DFT results

| crystal | space group | functional | remark | ΔEf [eV/atom] | experimental value |
|---|---|---|---|---|---|
| germanium disulfide | Fdd2, no. 43 | PET-MAD-S 1.6 (machine-learned potential) | doubtful: it relaxed to a cell whose proportions differ from the given one's by over 8% | -0.44 | GeS2 (phase not stated): formation enthalpy = -125.4 kJ/mol (298 K) |